Calculated properties

Calculations on substitutional titanium on the zirconium site neighboring an oxygen vacancy (Ti_Zr–V_O) in m-ZrO2 (charge -1, spin 1/2, on the O site with 3 Zr at a mean 2.09 Å, about C1 symmetry, nucleus: Ti with 6 O at 2.04 to 2.40 Å, part of the defect and with the most spin) with PBEsol on HSE06 geometries (remark: transition-metal guests' couplings missed their lab check; much of the isotropic part may be the PAW potential's error; the orbital term is left out, and may be large) yield an isotropic ⁴⁷Ti hyperfine coupling a of 17.5 MHz. Calculations on substitutional gold on the titanium site (Au_Ti) in tetragonal SrTiO3 (I4/mcm, tetragonal) (charge 0, spin 1/2, about C1 symmetry, nucleus: Ti with 6 O at 1.83 to 2.02 Å, 3.95 Å from the atom with the most spin) with r2SCAN on HSE06 geometries (remark: hardly checked against measurements for such a metal; this charge is never the stable one; some of the distortion may be the host's own; in a test radical the isotropic part was over 25% off the all-electron value) yield an isotropic ⁴⁷Ti hyperfine coupling a of -14.6 MHz and an axial ⁴⁷Ti hyperfine coupling b (A∥ = a + 2b) of -2.35 MHz. With DD-PBE0 on HSE06 geometries, we obtain for substitutional scandium on the hafnium site neighboring substitutional titanium on the hafnium site (Sc_Hf–Ti_Hf) in ferroelectric orthorhombic HfO2 (charge 0, spin 1/2, about C1 symmetry, nucleus: Ti with 7 O at 1.98 to 2.28 Å, part of the defect, 2.03 Å from the atom with the most spin) (remark: transition-metal guests' couplings missed their lab check; a lower, rearranged state exists; much of the isotropic part may be the PAW potential's error; the electron may be partly the host's own; the orbital term is left out, and may be large) an isotropic ⁴⁷Ti hyperfine coupling a of 3.96 MHz. With PBEsol on HSE06 geometries, we obtain for substitutional gallium on the titanium site neighboring an oxygen vacancy (Ga_Ti–V_O) in rutile TiO2 (charge +2, spin 1/2, about C1 symmetry, nucleus: Ti with 6 O at 1.87 to 2.14 Å, 2.14 Å from the atom with the most spin) an isotropic ⁴⁷Ti hyperfine coupling a of 1.94 MHz, an axial ⁴⁷Ti hyperfine coupling b (A∥ = a + 2b) of -0.16 MHz, a quadrupole coupling eQVzz/h of ⁴⁷Ti of -16.3 MHz and a net spin on the atom (in its Voronoi cell) of -0.020 electrons.